At the DFT-PBE level, TiS2 (P-3m1) (+2% biaxial strain in the (0001) plane) (remark: doubtful) shows a density of states within about 0.2 eV of the Fermi level of 0.150 states/eV per atom.